Computed values

When the etch step (*N)2(*NH)Si(NH2) + HF(g) + HF(g) → (*N)2SiF(NH2)···*NH2 + HF(g) (HF adding across the Si-N back bond (to *NH), with a second HF as the proton's relay) on a-Si3N4 (NH2 areal density = 4.3 nm⁻², NH areal density = 4.3 nm⁻²) (at the Si coordinated before reaction to four N (1.71, 1.71, 1.81, 1.85 Å), 1.16 nm² cell) is calculated with RPBE//r2SCAN+rVV10 (remark: not checked against measurements; its edge-sharing tetrahedra may be unusually reactive; one patch of a glass that a learned potential made; one site of one small amorphous model; other bonds change too; the surface is metastable, as it has a lower form), the ΣE(isolated products) − ΣE(isolated reactants) is -2.54 eV, the relative energy of the adsorbed product state (separated reactants = 0) is -2.71 eV and the desorption energy E_des of the volatile product is 0.17 eV.

We ran HSE06 on r2SCAN+rVV10 geometries on a Pca2_1 ZrO2 (011) slab in vacuum (8 cation layers) (uncapped clean surfaces, c-axis polar) (remark: not checked against measurements) and found that its energy of the parent bulk crystal relative to the bulk monoclinic (P21/c) phase is 62.7 meV per cation.

When a substitutional Au impurity at the Hf site in ordered Hf0.5Zr0.5O2 (space group Pc) (spin magnetic moments of 1 and 0 μB in charge states -4 and -5, respectively, metastable in charge state -4) is calculated with HSE06 (remark: one charge is never the lowest (negative U); it has rearranged away from the named sites; an unsure charge correction), the (-4/-5) level relative to the valence band maximum is 3.67 eV and the (-4/-5) level's depth below the conduction band minimum is 1.95 eV.

When an interstitial B atom in ZrN (zirconium nitride) (space group Fm-3m) (B replaces N and the displaced N goes off-lattice (lowest-energy site), 1 N neighbours, vs. α-rhombohedral B) is calculated with RPBE on rescaled r2SCAN geometries (remark: not checked against measurements), the solution energy E_sol excluding zero-point energy is 3.41 eV.

We ran LAK on r2SCAN geometries on hexagonal InN (P63mc) in which S substitutes for 2.78% of the N (dopant concentration 8.9×10²⁰ cm⁻³) (neutral dopants arranged periodically, fixed undoped r2SCAN cell, without spin-orbit interaction) (remark: the same calculation in HSE06 missed its lab check) and found that its band-filling shift of the absorption edge for as many electrons in the rigid bands of the dopant-free host is 1.673 eV, its rigid-band conductivity effective mass of the pure host at the same free-electron density is 0.413 m_0 and its bare plasma frequency ω_p of the pristine host under rigid-band n-type doping to the same carrier density is 1.72 eV.

When Pd diffusion by exchange with a vacancy in TaN (tantalum nitride) (space group P-6m2) (replacing nitrogen, with a nitrogen-site vacancy as its partner) is calculated with PBEsol on r2SCAN geometries (remark: not checked against measurements; the host rearranges differently round the pair and the lone vacancy), the vacancy–solute binding energy, positive for attraction is 0.86 eV.

We ran PBEsol on the band of the C-H stretch of CH3 bonded to Si (one mode per cell) at the reacting site after the step SiMe3Cl → SiMe3* + Cl* on clean monoclinic HfO2(-111) surface (1.3 nm² supercell) (remark: such values missed their lab check in r2SCAN+rVV10; the product may have lower forms) and found that its harmonic normal-mode frequency is 2991 1/cm.

We ran r2SCAN+rVV10 on AlMe2(OiPr) adsorbed on fluorinated rutile TiO2(110), with 5.2 terminal F and 5.2 bridging F per nm² (non-dissociative adsorption, θ = 0.87 nm⁻²) (remark: not checked against measurements; depends on the slab's thickness; counts from the monomer, though the vapour can be largely dimers; the surface is metastable, as it has a lower form; at best metastable, as a reacted form is lower in r2SCAN+rVV10; a bond of the surface opens) and found that its E_ad (negative values indicate attraction to the surface) is -1.69 eV.

When a substitutional Si impurity at the Zn site in cubic zinc sulfide is calculated with r2SCAN with HSE06 band edges (remark: such peaks were too low in GaN), the PL band maximum ħω_max for radiative capture of a VBM hole in charge state 0 is 0.89 eV.

When the RuAl(110)/O-terminated α-quartz SiO2(0001) coincidence interface with Ta substituted on Ru sites (one solute atom per 1.26 nm², with SiO2 strained 1.1% and -1% to fit a 10:6 surface-cell match at 0° rotation) is calculated with r2SCAN (remark: not checked against measurements; an idealized interface, with no sites tried inside the SiO2; the partner has distorted; may not be fully relaxed; the host has moments that may be an artifact; the interface was relaxed in a higher electronic state; the conductor would break within itself first; the fracture surfaces are metastable; the bare oxygen-rich face may have a lower form), the substitutional-solute segregation energy to the RuAl fracture surface from bulk RuAl (negative for favorable segregation) is -2.37 eV.

We ran r2SCAN on an O vacancy near the interface of monoclinic HfO2(001) on amorphous SiO2 (0.8 Å into the monoclinic HfO2 from interface 2) (remark: one site in one model; shallow levels aren't counted; a lower state of another sort isn't counted) and found that its lowest-energy charge state with the Fermi level at the valence-band maximum of monoclinic HfO2 is 2 e and its stable q for E_F = CBM of monoclinic HfO2 is -1 e.

When interstitial H near the interface of HfO2 on Ga-terminated GaAs(001) (0.1 Å into the GaAs from interface 2, the lower cation-terminated (001) face of GaAs against HfO2, bonded to 1 O at charge +1, bonded to 1 Ga + 1 Hf at charge -1, Fermi level at the VBM of GaAs, against H2 molecules) is calculated with r2SCAN (remark: one site in one model; not checked against measurements), the formation energy of the +1 charge state is 0.05 eV and the formation energy of the -1 charge state is 1.50 eV.